Calculated properties

Pb<sub>3</sub>SiC in Ima2, no. 46
functional: vdW-DF3-opt1
remark: doubtful: it includes the strain energy of another functional's geometry
formation energy: 0.52 eV/atom

Pt<sub>2</sub>FeSi in Fmmm, no. 69
functional: PBEsol
formation energy: -0.49 eV/atom

Sn4Zn4Te3Se5 in Cmm2, Cmm2 order with 58% unlike pairs
functional: r2SCAN+rVV10
formation energy: -0.40 eV/atom

ZrTiTa<sub>2</sub>Nb<sub>4</sub>Ge<sub>4</sub> in Pmm2, no. 25
functional: r2SCAN
formation energy: -0.50 eV/atom